Simulation summary

| Crystal | Symmetry | Case | Theory | Remark | Result | experimental value |
|---|---|---|---|---|---|---|
| α-quartz SiO2 | P3221 | interstitial H, charge -1, C1 symmetry, local vibrational mode: the highest of 3, mainly a stretch of Si-H | r2SCAN | - | harmonic frequency shift on replacing the defect's hydrogen with deuterium -574.3 cm^-1; harmonic isotopic frequency ratio ω_H/ωD (D substituted for the H atom of the defect) 1.391; ²⁸Si→³⁰Si isotope shift of the harmonic frequency for one Si atom 1.51 Å from the defect's H -1.5 cm^-1 | - |
| amorphous InGaZnO4 generated with a cooling rate of 270 K/ps | - | In atom (bonded to 6 O; 3.42 Å from the defect) at interstitial H (charge -1; as a hydroxyl; nearest metals In at 2.6 Å, In at 2.7 Å, Ga at 2.8 Å, In at 2.8 Å and In at 3.0 Å) | HSE06 on r²SCAN geometries | such values missed their lab check, which had only other elements; a learned potential made the glass; metals trap two of the electrons, and in HSE06 such forms are almost never as stable as charge +1; includes a lasting rearrangement of the glass | ¹¹⁵In NMR quadrupolar coupling parameter C_Q -323 MHz | - |
| the aqueous equilibrium [In(H2O)6]³⁺ + N2H4 ⇌ [In(N2H5)(OH)(H2O)4]³⁺ + H2O | - | ligand, in any protonation state: hydrazine | PBE0-D3(BJ)/SMD//B3LYP-D4 with no outer waters | the same calculation in ωB97M-V/SMD missed its lab check; the method's mean absolute error on like measurements is 8.8 log units | log10 of the complex formation constant at 25 °C 6.6 | - |
| formation of the loosely bound complex CH2FCH2⁻ and a free F atom by DEA to CH2FCH2F in the gas phase | - | parent molecule: 1,2-difluoroethane | B2GP-PLYP-D3(BJ)//ωB97X-D3(BJ) | not checked against measurements | thermochemical threshold Eth(0 K) 2.85 eV | - |
| B in place of one Si atom in the top plane of the Ru/Si-terminated CsCl-type RuSi(110) surface | - | - | BEEF-vdW on rescaled rev-vdW-DF2 geometries | the same calculation in rev-vdW-DF2 missed its lab check on pure metals | energy change on replacing one silicon atom with boron drawn from gaseous BH3 less 3/2 H2, the removed atom going to solid silicon 1.21 eV; seg. energy (ref. like site at depth 4.2 Å, negative favors this site) 0.40 eV | - |
| ion-pair dissociation of gaseous MnF into Mn⁺ and F⁻ by electron impact | - | - | B2GP-PLYP-D3(BJ)//ωB97X-D3(BJ) | not checked against measurements | thermochemical threshold Eth(0 K) 8.51 eV | - |
| the reactant complex of the gas-phase protolysis WOF4 + N2H4 → WO(NH2NH)F3 + HF | - | singlet | ωB97X-D3(BJ) | - | entropy relative to the separated reactants at 298 K and 1 bar -154.7 J/(mol K); net charge of the first reactant fragment from Hirshfeld population analysis -0.24 e | - |
| N_Te defect in a free-standing 2H-WTe2 monolayer | - | - | HSE06 | such sites, shapes and spins missed their lab check | total spin moment, charge state +1 0.0 μB; dNN(N–W), q = +1 1.98 Å; Bader charge of the N atom in charge state +1 -1.33 e; total spin moment, charge state 0 1 μB; dNN(N–W), q = 0 1.99 Å; Bader charge of the N atom in charge state 0 -1.33 e | - |
| a-Al2O3 with an areal fluorine density of 7.2×10¹⁴ cm⁻² | - | ligand transfer F* + BCl3 → Cl* + BFCl2, which hands Cl to a top Al atom (originally bonded to 2 O and 2 F), cell area 1.11 nm² | transition-state theory on RPBE//r²SCAN+rVV10 | r2SCAN+rVV10 missed its lab check on barriers; a barrierless path may exist; a lower path may exist; one patch of a glass that a learned potential made; the surface is metastable, as it has a lower form | log10 of the reaction rate per free site (s⁻¹) from the gas at 1 Torr and 150 °C -5.1; log10 of the reaction rate per free site (s⁻¹) from the gas at 1 Torr and 250 °C -3.8; log10 of the reaction rate per free site (s⁻¹) from the gas at 1 Torr and 350 °C -3.0 | - |
| SiFN(CH3)2 on Si-terminated TaSi2(10-12) | - | - | optB88-vdW//rev-vdW-DF2 | the same calculation in rev-vdW-DF2 missed its lab check | ΔE_form against gas-phase CH4, NH3, SiH4, HF and H2 -0.93 eV | - |
| acid dissociation equilibrium HNCS ⇌ H⁺ + NCS⁻ in aqueous solution | - | ligand, in any protonation state: thiocyanate | r²SCAN-D4/SMD//B3LYP-D4 with 12 explicit outer waters | the method's mean absolute error on like measurements is 2.0 log units; a structure keeps a stray imaginary mode | −log₁₀ Ka (T = 25 °C) -2.5 | - |
| fluorinated ZnO(10-10) in the wurtzite structure, 11.9×10¹⁴ F/cm² | - | ligand transfer F* + Sn(acac)2 → acac* + SnF(acac), which hands acac to a top Zn atom (originally bonded to 4 F and 1 O), cell area 1.34 nm² | r²SCAN+rVV10 | the surface is metastable, as it has a lower form | zero-point energy contribution to the adsorption energy prior to reaction 0 eV | - |
| hcp Ru | P63/mmc | - | RPBE | - | relaxed volume difference with respect to the rev-vdW-DF2 value 2.6 % | - |
| tantalum carbide (TaC) | Fm-3m | interstitial Ge atom | r2SCAN | not checked against measurements; it pushes an atom of C off its site | impurity formation energy of Ge with μ_Ge = E_bulk(Ge) 9.24 eV | - |
| Pt(MeCp)Me3 adsorbed on bare Ge(100), with buckled dimers (p(2×2)) | - | coverage 0.78 per nm², reacted: split into PtC8H13 (on Ge) and CH3 (on Ge), 1 Pt-C bond opened | r²SCAN+rVV10 | this method missed its lab check; other products may be lower | reactive chemisorption energy, gas-phase reference (negative = exothermic) -2.80 eV | - |
| gas-phase dissociative electron attachment e⁻ + InCl(NMe2)2 → InCl(NMe2) + NMe2⁻ | - | - | r²SCAN-D4//ωB97X-D3(BJ) | not checked against measurements | thermochemical threshold Eth(0 K) 1.44 eV | - |
| Si(111) bearing one H per top Si atom, following adsorption of 3.5 H per nm² | - | cell area 1.15 nm² | r²SCAN+rVV10 | a rebuilt layer, which a real surface needn't reach | mean Bader charge on the unmodified surface, lifted Si bonded to 2 added H -0.01 e; mean Bader charge after the modification, lifted surface Si bonded to 2 H of the added atoms 1.41 e; bond length d_avg before modification (unbroken backbonds to Si neighbors, lifted surface Si coordinated to 2 added H) 2.346 Å; bond length d_avg after modification (unbroken backbonds to Si neighbors, lifted surface Si coordinated to 2 added H) 2.366 Å | - |
| V_O with added H near the a-Al2O3/a-InGaZn4O7 interface | - | in the amorphous InGaZn4O7, 2.2 Å away from interface 1 | TASK | one site in one model; a metastable level in HSE06; the glass itself may hold the carrier; the passivant doesn't stay bonded at the defect; the same calculation in HSE06 missed its lab check | ε(+2/+1) − E_VBM, a-InGaZn4O7 0.41 eV | - |
| gas-phase reaction Si2Cl6 → SiCl2SiCl3 + Cl | - | - | PBE0-D3(BJ) | not checked against measurements | ΔrH(298 K) 436.8 kJ/mol; reaction entropy at 298 K and 1 bar 158 J/(mol K) | - |
| CH3O on CoAl(110) with mixed Al/Co termination | - | A = 0.91 nm² | optB88-vdW//rev-vdW-DF2 | not checked against measurements; the surface itself rearranges | mean formation energy per adsorbate at 9.9 per nm², referenced to CH4(g), H2O(g) and H2(g) 0.23 eV; mean formation energy per adsorbate at 11.0 per nm², referenced to CH4(g), H2O(g) and H2(g) 0.38 eV | - |
| w-aluminum nitride | - | interstitial C atom, charge 0, spin 1, about Cs symmetry, nucleus: N with 4 Al at 1.88 to 1.92 Å, 2.9 Å from the atom with the most spin | HSE06 | the ground state is unsure | smallest-magnitude principal value of the ¹⁴N hyperfine tensor 6.60 MHz; ¹⁴N principal hyperfine coupling constant (middle by magnitude) 6.64 MHz; ¹⁴N hyperfine A-tensor eigenvalue with the largest absolute value 10.0 MHz; core-polarization contribution to the ¹⁴N isotropic hyperfine coupling constant -0.91 MHz | - |
| clean Si0.75Ge0.25(001)-(2×1) | - | reaction GeH4(g) → GeH3* + H* (dissociative adsorption) at the two atoms of one dimer (bare Si and bare Si), surface supercell of 2.41 nm² | r²SCAN+rVV10 | one random arrangement of the alloy | zero-point correction to Ea from the adsorbed state -0.03 eV; ZPE correction to the transition state energy, referenced to the separated reactants 0.00 eV; ZPE contribution to the adsorption energy of the precursor state before reaction 0.03 eV; ZPE contribution to the overall reaction energy, from the separated reactants to the product 0.05 eV | - |
| a-In2O3 | - | O atom (bonded to 4 In; 3.95 Å from the defect) at interstitial H (charge -1; as H on metal; nearest metals In at 1.9 Å, In at 2.0 Å, In at 2.8 Å, In at 2.8 Å and In at 3.3 Å) | r2SCAN | such values missed their lab check; a learned potential made the glass; usually not the lowest form at this charge | ¹⁷O C_Q 5.53 MHz; asymmetry parameter η of the electric field gradient tensor 0.43 | - |
| H2O2 over chlorinated rutile TiO2(110) bearing Cl at 2.6 nm⁻² in terminal and 2.6 nm⁻² in bridging sites | - | intact molecule, surface coverage 0.87 nm^-2 | RPBE-D3//r²SCAN+rVV10 | not checked against measurements; depends on the slab's thickness; at best metastable, as a reacted form is lower in r2SCAN+rVV10 | energy of adsorption, negative when adsorption is favorable -0.91 eV | - |
| TaPbSe2 | P-6m2 | DFT-r2SCAN optimised crystal structure | HSE06 | the lattice has imaginary phonons at 295 K in one or more functionals | ballistic conductance per unit area across the (0001) plane 0.149 ×10¹⁵ S/m²; ballistic conductance per unit area across the (10-10) plane 0.452 ×10¹⁵ S/m²; ballistic conductance per unit area across the (11-20) plane 0.434 ×10¹⁵ S/m²; ballistic conductance per unit area across the (10-11) plane 0.446 ×10¹⁵ S/m² | - |
| SiH2(CH3)2(ads) → SiH2CH3(ads) + CH3(ads) on Co(0001) | - | - | r²SCAN+rVV10//rev-vdW-DF2 | not checked against measurements | reaction energy with each species adsorbed separately -1.52 eV | - |
| zincblende indium phosphide | F-43m | substitutional Si impurity at the P site | DD-RSH-CAM | a charge may not be stable; this method missed its lab check | (0/+) CTL above the VBM 0.18 eV; donor ionization energy (0/+) 1.27 eV; acceptor ionization energy (-/0) 0.39 eV; (-/0) CTL below the CBM 1.06 eV | InP (F-43m): defect level below the conduction band 7 meV, or 0.007 eV (for Si, donor), defect level above the valence band 0.03 eV (for Si, acceptor), defect level above the valence band 31 meV (for Si, acceptor, approximate, deduced from luminescence) |
| intermediate in the gas-phase exchange of ligands between Nb(CH3O)5 and SiH2Cl2 to give Nb(CH3O)4Cl and SiH2ClOCH3 | - | singlet state, after bond formation but before bond cleavage | ωB97X-D3(BJ) | - | r_Nb–O (bond cleaved in the reaction) 2.13 Å; MBO(Nb–O) for the bond broken during the reaction 0.40; r_Si–Cl (bond cleaved in the reaction) 2.17 Å; MBO(Si–Cl) for the bond broken during the reaction 0.83; Nb–Cl separation for the bond created by the reaction 2.68 Å; MBO of the Nb–Cl bond that forms in the reaction 0.46 | - |
| amorphous HfO2 surface with an OH density of 6.7 nm⁻² | - | reaction [C5H7O2]* + HfCl4 → Cl* + [C5H7O2]HfCl3* at a full inhibitor layer of acetylacetone (enol) (bound by Hacac + OH* → C5H7O2* + H2O; 3.3 per nm²), 1.19 nm² surface unit cell, gas-phase pressure of 10 Pa | transition-state theory on r²SCAN+rVV10 | not checked against measurements; from a constrained structure, not a true saddle; in the adsorbed product the ligand only bridges to the surface; one patch of a glass that a learned potential made; the product can fall back, so it assumes a further step that takes 1 s; the top may be a constrained point on the way into the layer; with estimated vibrations | log10 of the site-normalized net reaction rate in s⁻¹ at 150 °C, with competing channels neglected 3.4; log10 of the site-normalized net reaction rate in s⁻¹ at 250 °C, with competing channels neglected 2.1; log10 of the site-normalized net reaction rate in s⁻¹ at 350 °C, with competing channels neglected -0.5 | - |
| wurtzite gallium nitride | P6_3mc | substitutional Si impurity at the N site, defects of charge -1 at 1×10²⁰ cm⁻³, no scattering by free electrons or holes, mean over crystal directions | PBEsol (partly with r²SCAN force constants) + T-matrix and Boltzmann transport | the same calculation in r2SCAN missed its lab check on dopants that give free carriers; the defect's scattering is probably a little low; the change in the bonds probably reaches beyond the atoms calculated | κL (300 K, boundary MFP 20 nm) 15.3 W m-1 K-1; κL (300 K, boundary MFP 100 nm) 33.2 W m-1 K-1; κL (300 K, boundary MFP 1000 nm) 64.9 W m-1 K-1 | - |
| an isolated pair of neutral Be and Te atoms | - | lowest electronic state found, relative to the separate atoms | scalar-relativistic PBE0 | not checked against measurements | E_int at R = 1.5 Å 3.722 eV; E_int at R = 1.6 Å 1.199 eV; E_int at R = 1.8 Å -1.482 eV; E_int at R = 2 Å -2.298 eV | - |
| reaction MoCp2* + H* → Mo(Cp)* + CpH* on Mo(110) | - | - | harmonic transition-state theory on r²SCAN+rVV10//rev-vdW-DF2 | the same calculation in rev-vdW-DF2 missed its lab check on barriers; the saddle is only one stage's, and another may be higher; DFT didn't follow the whole path | log10 of the forward rate constant in site⁻¹ s⁻¹ at 200 °C and unit coverages -7.5; log10 of the forward rate constant in site⁻¹ s⁻¹ at 300 °C and unit coverages -3.9; log10 of the forward rate constant in site⁻¹ s⁻¹ at 400 °C and unit coverages -1.5; common logarithm of the rate constant of the back reaction in s⁻¹ per site, at 300 °C and unit coverages 2.7 | - |